formula  symmetry  case  method  remark  result
Sc3NiCu2  P4/mmm  on the lattice of Sc3NiZn2  GGA-PBEsol  -  bulk resistivity × MFP, c direction 11.31 10⁻¹⁶ Ω m²
Mg4CuSi  I422, tetragonal  -  r2SCAN meta-GGA  -  bulk resistivity × MFP, c direction 12.18 10⁻¹⁶ Ω m²
Mg2AuAl3  R-3m  -  GGA-PBEsol  doubtful  bulk resistivity × MFP, c direction 10.54 10⁻¹⁶ Ω m²
La3Zn2Ga  P4/mmm, tetragonal  -  r2SCAN meta-GGA  -  bulk resistivity × MFP, c direction 13.40 10⁻¹⁶ Ω m²
Zr2AgSi  P4/mmm, tetragonal  at the lattice parameters of Zr2AgAl  r2SCAN meta-GGA  -  bulk resistivity × MFP, c direction 31.20 10⁻¹⁶ Ω m²
YTiNb2Ge2  P4mm, tetragonal  -  GGA-PBEsol  -  bulk resistivity × MFP, c direction 19.79 10⁻¹⁶ Ω m²
Hf2GaGe3  R-3m, rhombohedral  -  GGA-PBEsol  -  bulk resistivity × MFP, c direction 14.84 10⁻¹⁶ Ω m²
Y2MoAl3  R-3m, rhombohedral  -  r2SCAN meta-GGA  -  bulk resistivity × MFP, c direction 14.83 10⁻¹⁶ Ω m²
Hf2NbZn  P4/mmm, tetragonal  -  GGA-PBEsol  doubtful: two programs disagree under PBEsol  bulk resistivity × MFP, c direction 13.45 10⁻¹⁶ Ω m²
Mg3AuAg2  P4/mmm, tetragonal  -  r2SCAN meta-GGA  -  bulk resistivity × MFP, c direction 10.92 10⁻¹⁶ Ω m²
Au5Al  P-62m, hexagonal  -  r2SCAN meta-GGA  -  bulk resistivity × MFP, c direction 8.292 10⁻¹⁶ Ω m²
VCuAl  P4/nmm  -  r2SCAN meta-GGA  -  bulk resistivity × MFP, c direction 58.72 10⁻¹⁶ Ω m²
Y2CuNi  P4/mmm, tetragonal  -  r2SCAN+rVV10  -  bulk resistivity × MFP, c direction 9.613 10⁻¹⁶ Ω m²
Hf3CN2  P-62m  on the lattice of Nb3CN2  r2SCAN meta-GGA  -  bulk resistivity × MFP, c direction 5.987 10⁻¹⁶ Ω m²
PdPtGe  P6_3mc, hexagonal  -  r2SCAN meta-GGA  -  bulk resistivity × MFP, c direction 11.76 10⁻¹⁶ Ω m²
SrLaPt2Ga2  P-3m1, trigonal  -  r2SCAN meta-GGA  -  bulk resistivity × MFP, c direction 19.76 10⁻¹⁶ Ω m²
Ru2CuAl3  P4/mmm, tetragonal  -  r2SCAN meta-GGA  -  bulk resistivity × MFP, c direction 23.01 10⁻¹⁶ Ω m²
Sc3Pd2Zn  P4/mmm  -  GGA-PBEsol  -  bulk resistivity × MFP, c direction 21.04 10⁻¹⁶ Ω m²; ν (Hill average) 0.315; polycrystalline longitudinal sound velocity 5.067 km s⁻¹; transverse elastic wave velocity in the polycrystal 2.633 km s⁻¹; Debye temperature from elastic wave velocities 337.3 K
YIn2Ga2  I4/mmm, tetragonal  -  GGA-PBEsol  -  bulk resistivity × MFP, c direction 24.33 10⁻¹⁶ Ω m²
Ca2Pd3Ge  R-3m, rhombohedral  -  r2SCAN meta-GGA  -  bulk resistivity × MFP, c direction 13.73 10⁻¹⁶ Ω m²
HfMo2CN2  I4mm, tetragonal  -  GGA-PBEsol  -  bulk resistivity × MFP, c direction 100.4 10⁻¹⁶ Ω m²
PdNiGe  P4/nmm  -1% uniaxial strain along [001]  GGA-PBEsol  -  bulk resistivity × MFP, c direction 29.56 10⁻¹⁶ Ω m²; total energy per atom referenced to zero strain 0.895 meV atom⁻¹; axial stress under uniaxial loading (tensile positive) -2.219 GPa
ZrTiAg  P4/mmm, tetragonal  at the lattice parameters of ZrTiCu  GGA-PBEsol  -  bulk resistivity × MFP, c direction 17.96 10⁻¹⁶ Ω m²
Zr4PtAg  P4/mmm, tetragonal  -  r2SCAN meta-GGA  -  bulk resistivity × MFP, c direction 35.93 10⁻¹⁶ Ω m²